Computed values

trigonal MoSi<sub>5</sub>Sn<sub>6</sub> (No. 156); PBEsol (remark: doubtful: two programs disagree under PBEsol); mean density of states in a window of roughly ±0.4 eV centred on E<sub>F</sub> 0.271 states/eV per atom; largest single-site spin moment (m<sub>max</sub>) 1.730 μ_B
Ga2AlB3N2Sb4 (Cm), on the lattice of Ga2AlB3N2As4; PBEsol+D3(BJ); mean density of states in a window of roughly ±0.4 eV centred on E<sub>F</sub> 0.317 states/eV per atom
hexagonal As<sub>4</sub>Ca<sub>3</sub>P<sub>2</sub>Sr<sub>3</sub> (No. 189), on the lattice of Ba3Sr3As4P2; PBEsol; mean density of states in a window of roughly ±0.4 eV centred on E<sub>F</sub> 0.147 states/eV per atom
Y2ZrN3 (C2/m); HSE06; mean density of states in a window of roughly ±0.4 eV centred on E<sub>F</sub> 0.164 states/eV per atom; highest Γ-point phonon frequency of the simulation cell 579.3 cm-1
tetragonal FeMn<sub>4</sub> (No. 87), at 8 GPa; r²SCAN+SOC; mean density of states in a window of roughly ±0.4 eV centred on E<sub>F</sub> 0.865 states/eV per atom; largest single-site spin moment (m<sub>max</sub>) 2.265 μ_B; largest magnitude of the atomic orbital moment μ<sub>L</sub> 0.031 μ_B
orthorhombic AuZnZr (No. 38); HSE06; mean density of states in a window of roughly ±0.4 eV centred on E<sub>F</sub> 0.487 states/eV per atom
orthorhombic La<sub>2</sub>Rh (No. 58); r2SCAN; mean density of states in a window of roughly ±0.4 eV centred on E<sub>F</sub> 0.968 states/eV per atom; unscreened plasma energy averaged over polarisation directions 2.940 eV; direction-averaged ρλ 21.83 10⁻¹⁶ Ω m²
orthorhombic CuNiPtRu (No. 47); HSE06; mean density of states in a window of roughly ±0.4 eV centred on E<sub>F</sub> 0.950 states/eV per atom; highest Γ-point phonon frequency of the simulation cell 285.9 cm-1